First-principles data

formula & space group & case & theory & formation energy [eV] \\
\hline
Ta7NbC8 & C2/m & point defect v_{C}⁰ (site 1 of 4), 32-atom cell, from the pure elements & PET-OMAD-S (machine-learned potential) & 0.24 \\